DFT results

hydrogenated amorphous silicon carbide (SiC:H) with 42% H (modelled as Si40C44H60), reaction Si-C + HF → Si-F + H-C of one molecule with one Si-C bond, at one 1.91 Å bond picked for a low product, with the attacked Si bonded to 1 H and 3 C, and the leaving C to 1 H and 3 Si at angles of 101°, 103° and 131° to the bond, in the product; r2SCAN+rVV10 (remark: the glass is a bond-switching model); Bader charge of the attacked Si: 2.88 e; Bader charge of the leaving C: -1.45 e; Bader charge of the molecule's F: -0.87 e; Bader charge of the transferred H: 0.03 e
amorphous SiBCN with 8 at.% H (Si28B24N54C8H10 model), reaction Si-N + H2 → Si-H + H-N of one molecule with one Si-N bond, at one 1.9 Å bond picked for a low product, with the attacked Si bonded to 3 N and 1 C, and the leaving N to 1 B and 2 Si at angles of 103° and 154° to the bond, in the product; r2SCAN+rVV10 (remark: the glass is a bond-switching model; other bonds change too); Bader charge of the attacked Si: 2.87 e; Bader charge of the leaving N: -2.00 e; Bader charge of the molecule's attacking H: -0.66 e; Bader charge of the transferred H: 0.45 e
carbon-doped oxide (SiCOH) with one CH3 per Si (amorphous Si22C22O33H66 model), reaction Si-CH3 + H2 → Si-H + CH4 of one molecule with one Si-CH3 bond, at one 1.84 Å bond picked as typical, with the attacked Si bonded to 3 O and 1 C, and the leaving C to 3 H and 1 Si at angles of 110°, 111° and 113° to the bond, in the product; r2SCAN+rVV10 (remark: the glass is a bond-switching model); Bader charge of the attacked Si: 3.13 e; Bader charge of the molecule's attacking H: -0.68 e
H-free amorphous silicon oxycarbide with 9 at.% C (Si42C10O64 model), reaction Si-O + H2O → Si-OH + H-O of one molecule with one Si-O bond, at one 1.67 Å bond picked for a low transition state, with the attacked Si bonded to 4 O, and the leaving O to 2 Si at an angle of 133° to the bond, with the molecule beside it, before it reacts; r2SCAN+rVV10 (remark: the glass is a bond-switching model; other bonds change too); Bader charge of the attacked Si: 3.26 e; Bader charge of the leaving O: -1.61 e; Bader charge of the molecule's O: -1.32 e; Bader charge of the transferred H: 0.67 e
compacted amorphous SiO2, reaction Si-O + H2O → Si-OH + H-O of one molecule with one Si-O bond, at one 1.62 Å bond picked as typical, with the attacked Si bonded to 4 O, and the leaving O to 2 Si at an angle of 137° to the bond, in the product; r2SCAN+rVV10 (remark: the glass is a bond-switching model; other bonds change too; the attacked bond doesn't fully break); Bader charge of the attacked Si: 3.27 e; Bader charge of the leaving O: -1.48 e; Bader charge of the molecule's O: -1.48 e; Bader charge of the transferred H: 0.66 e
amorphous Si4O5N2, reaction Si-N + HF → Si-F + H-N of one molecule with one Si-N bond, at one 1.62 Å bond picked for a low transition state, with the attacked Si bonded to 3 N and 1 O, and the leaving N to 2 Si at an angle of 142° to the bond, before the molecule comes; r2SCAN+rVV10 (remark: a learned potential made the glass); Bader charge of the attacked Si: 3.09 e; Bader charge of the leaving N: -2.23 e
hydrogenated amorphous silicon carbonitride (SiCN:H) with 39% H (modelled as Si36N22C28H54), reaction Si-CH3 + CH3OH → Si-OCH3 + CH4 of one molecule with one Si-CH3 bond, at one 1.86 Å bond picked for a low product, with the attacked Si bonded to 1 H, 2 N and 1 C, and the leaving C to 3 H and 1 Si at angles of 105°, 107° and 120° to the bond, with the molecule beside it, before it reacts; r2SCAN+rVV10 (remark: the glass is a bond-switching model); Bader charge of the attacked Si: 2.90 e; Bader charge of the leaving C: -0.76 e; Bader charge of the molecule's O: -1.19 e; Bader charge of the transferred H: 0.61 e
CH2-bridged OSG (SiCOH) with CH2 at 25% of the bridging sites (modeled as Si32C16O48H32), reaction Si-O + HBr → Si-Br + H-O of one molecule with one Si-O bond, at one 1.6 Å bond picked as typical, with the attacked Si bonded to 4 O, and the leaving O to 2 Si at an angle of 158° to the bond, before the molecule comes; r2SCAN+rVV10 (remark: the glass is a bond-switching model); Bader charge of the attacked Si: 3.27 e; Bader charge of the leaving O: -1.64 e
Si2N2O with an amorphous structure, reaction Si-N + H2 → Si-H + H-N of one molecule with one Si-N bond, at one 1.75 Å bond picked as typical, with the attacked Si bonded to 1 O and 3 N, and the leaving N to 3 Si at angles of 119° and 132° to the bond, at the transition state; r2SCAN+rVV10 (remark: a learned potential made the glass; other bonds change too; the highest of 2 saddles); Bader charge of the attacked Si: 3.10 e; Bader charge of the leaving N: -2.13 e; Bader charge of the molecule's attacking H: -0.59 e; Bader charge of the transferred H: 0.36 e
organosilicate glass (SiCOH) with two methyl groups to three Si (modelled as Si27C18O45H54), reaction Si-O + NH3 → Si-NH2 + H-O of one molecule with one Si-O bond, at one 1.63 Å bond picked as typical, with the attacked Si bonded to 3 O and 1 C, and the leaving O to 2 Si at an angle of 148° to the bond, with the molecule beside it, before it reacts; r2SCAN+rVV10 (remark: the glass is a bond-switching model); Bader charge of the attacked Si: 3.16 e; Bader charge of the leaving O: -1.64 e; Bader charge of the molecule's N: -1.20 e; Bader charge of the transferred H: 0.41 e
Si52N56H16 model of Si-rich a-SiN:H with 13% hydrogen content, reaction Si-Si + H2O → Si-OH + H-Si of one molecule with one Si-Si bond, at one 2.34 Å bond picked as typical, with the attacked Si bonded to 3 N and 1 Si, and the leaving Si to 2 N and 2 Si at angles of 98°, 118° and 121° to the bond, with the molecule beside it, before it reacts; r2SCAN+rVV10 (remark: the glass is a bond-switching model); Bader charge of the attacked Si: 2.13 e; Bader charge of the leaving Si: 1.78 e; Bader charge of the molecule's O: -1.27 e; Bader charge of the transferred H: 0.61 e
amorphous SiOCN with 11 at.% H (Si40O40N18C10H14 model), reaction Si-N + H2 → Si-H + H-N of one molecule with one Si-N bond, at one 1.73 Å bond picked as typical, with the attacked Si bonded to 2 O, 1 N and 1 C, and the leaving N to 3 Si at angles of 116° and 118° to the bond, at the transition state; r2SCAN+rVV10 (remark: the glass is a bond-switching model; the attacked bond doesn't fully break); Bader charge of the attacked Si: 3.06 e; Bader charge of the leaving N: -2.13 e; Bader charge of the molecule's attacking H: -0.59 e; Bader charge of the transferred H: 0.42 e
SiO2 glass with six Si atoms per OH group (represented by Si36O75H6), reaction Si-OH + H2 → Si-H + H2O of one molecule with one Si-OH bond, at one 1.61 Å bond picked as typical, with the attacked Si bonded to 4 O, and the leaving O to 1 H and 1 Si at an angle of 127° to the bond, at the transition state; r2SCAN+rVV10 (remark: the glass is a bond-switching model); Bader charge of the attacked Si: 3.21 e; Bader charge of the leaving O: -1.41 e; Bader charge of the molecule's attacking H: -0.60 e; Bader charge of the transferred H: 0.56 e
Si40O70 model of amorphous SiOₓ with x = 1.75, reaction Si-O + NH3 → Si-NH2 + H-O of one molecule with one Si-O bond, at one 1.61 Å bond picked as typical, with the attacked Si bonded to 4 O, and the leaving O to 2 Si at an angle of 142° to the bond, at the transition state; r2SCAN+rVV10 (remark: the glass is a bond-switching model); Bader charge of the attacked Si: 3.22 e; Bader charge of the leaving O: -1.52 e; Bader charge of the molecule's N: -1.59 e; Bader charge of the transferred H: 0.63 e
phosphosilicate glass with one P to eight Si (modelled as Si32P4O74), reaction Si-O + H2 → Si-H + H-O of one molecule with one Si-O bond, at one 1.63 Å bond picked for a low product, with the attacked Si bonded to 4 O, and the leaving O to 2 Si at an angle of 156° to the bond, in the product; r2SCAN+rVV10 (remark: the glass is a bond-switching model); Bader charge of the attacked Si: 3.13 e; Bader charge of the leaving O: -1.48 e; Bader charge of the molecule's attacking H: -0.67 e; Bader charge of the transferred H: 0.67 e
hydrogenated amorphous silicon (a-Si:H) containing 10% hydrogen (H12Si108 supercell), reaction Si-Si + NH3 → Si-NH2 + H-Si of one molecule with one Si-Si bond, at one 2.36 Å bond picked as typical, with the attacked Si bonded to 4 Si, and the leaving Si to 4 Si at angles of 88°, 102° and 111° to the bond, before the molecule comes; r2SCAN+rVV10 (remark: a learned potential made the glass); Bader charge of the attacked Si: 0.00 e; Bader charge of the leaving Si: 0.04 e
amorphous SiN:H containing 20 at.% hydrogen (modeled as Si44N62H26), reaction Si-N + H2O → Si-OH + H-N of one molecule with one Si-N bond, at one 1.8 Å bond picked as typical, with the attacked Si bonded to 4 N, and the leaving N to 3 Si at angles of 113° and 140° to the bond, before the molecule comes; r2SCAN+rVV10 (remark: the glass is a bond-switching model); Bader charge of the attacked Si: 3.08 e; Bader charge of the leaving N: -2.30 e